1. NbVI6 (space group P-31m): r2SCAN+D3(BJ) a 7.150 Å, unit cell dimension c 6.520 Å